Cu2ZnSiTe2Se2 (space group P1)
functional: r2SCAN meta-GGA
modulus of rigidity (G): 30 GPa
Young's modulus of elasticity: 77 GPa

Fe5Ni4 (space group I4/mmm)
functional: r2SCAN meta-GGA
modulus of rigidity (G): 72 GPa
Young's modulus of elasticity: 193 GPa

Li4CuNi3(PO4)4 (space group Pm)
functional: r2SCAN+U
modulus of rigidity (G): 60 GPa
Young's modulus of elasticity: 152 GPa

Sc2SnTe4 (space group C2/m)
functional: r2SCAN+rVV10
modulus of rigidity (G): 21 GPa
Young's modulus of elasticity: 54 GPa

Gd2W2O9 (space group P21/c)
functional: r2SCAN meta-GGA
modulus of rigidity (G): 59 GPa
Young's modulus of elasticity: 153 GPa

Ba4Ag3Mn2O4Se4 (space group Ibam)
functional: r2SCAN meta-GGA
modulus of rigidity (G): 37 GPa
Young's modulus of elasticity: 94 GPa

Ti3Mn (space group Immm)
functional: r2SCAN+rVV10
modulus of rigidity (G): 76 GPa
Young's modulus of elasticity: 194 GPa

Heusler Co2NbGa
functional: r2SCAN meta-GGA
modulus of rigidity (G): 99 GPa
Young's modulus of elasticity: 257 GPa

Ba4TiSn3Si12O36 (space group P312)
functional: r2SCAN meta-GGA
modulus of rigidity (G): 56 GPa
Young's modulus of elasticity: 146 GPa

Mn4H7 (space group P-43m)
functional: r2SCAN+rVV10
modulus of rigidity (G): 50 GPa
Young's modulus of elasticity: 134 GPa

murdochite-type Ni6MnO8
functional: r2SCAN+U
modulus of rigidity (G): 96 GPa
Young's modulus of elasticity: 245 GPa

CaCuSi4O10 (space group P4/ncc)
functional: r2SCAN+U
modulus of rigidity (G): 42 GPa
Young's modulus of elasticity: 111 GPa